Ce3Br7Cl (P3m1); r²SCAN+rVV10; minimum cerium–chlorine bond distance d_min 2.90 Å; minimum cerium–bromine bond distance d_min 2.95 Å
Zr-Ta-Nb compound ZrTa2Nb3 (P4/mmm); r²SCAN; minimum tantalum–niobium bond distance d_min 2.82 Å; minimum zirconium–niobium bond distance d_min 3.01 Å
C2H8CaO6P2 (C2/c); r²SCAN+rVV10; minimum hydrogen–oxygen bond distance d_min 1.00 Å; minimum hydrogen–carbon bond distance d_min 1.09 Å; minimum phosphorus–oxygen bond distance d_min 1.51 Å; minimum calcium–oxygen bond distance d_min 2.36 Å
MgPoB2O6 (R-3); r²SCAN; minimum boron–oxygen bond distance d_min 1.38 Å; minimum magnesium–oxygen bond distance d_min 2.10 Å; minimum polonium–oxygen bond distance d_min 2.27 Å
barium strontium indium arsenide (Ba2SrIn2As4) (C2/m); r²SCAN+rVV10; minimum indium–arsenic bond distance d_min 2.59 Å; minimum strontium–arsenic bond distance d_min 3.15 Å; minimum barium–arsenic bond distance d_min 3.34 Å
strontium tin nitride (Sr7SnN6) (Pbcn); r²SCAN; minimum tin–nitrogen bond distance d_min 2.09 Å; minimum strontium–nitrogen bond distance d_min 2.44 Å
Sr3Co(CN)3 (P63/m); r²SCAN; minimum carbon–nitrogen bond distance d_min 1.24 Å; minimum cobalt–carbon bond distance d_min 1.74 Å; minimum strontium–nitrogen bond distance d_min 2.55 Å
HfZrZn6 (P-6m2); r²SCAN; shortest Zn–Zn bond length 2.68 Å; minimum hafnium–zinc bond distance d_min 2.79 Å; minimum zirconium–zinc bond distance d_min 2.80 Å
PtCu4Zn3 (Pmma); r²SCAN; minimum copper–zinc bond distance d_min 2.55 Å; minimum platinum–copper bond distance d_min 2.63 Å
C9H18N2O3S (P2_1); r²SCAN+rVV10; minimum hydrogen–nitrogen bond distance d_min 1.01 Å; minimum carbon–hydrogen bond distance d_min 1.09 Å; minimum carbon–oxygen bond distance d_min 1.24 Å; minimum oxygen–sulfur bond distance d_min 1.44 Å; shortest C–C bond length 1.52 Å
Nb5Ir4Ga (P4/mmm); r²SCAN; minimum niobium–iridium bond distance d_min 2.77 Å; shortest Ga–Ga bond length 2.86 Å
potassium nickel chloride (K3NiCl6) (P4/mnc); r²SCAN+U+rVV10; minimum nickel–chlorine bond distance d_min 2.23 Å; minimum potassium–chlorine bond distance d_min 2.98 Å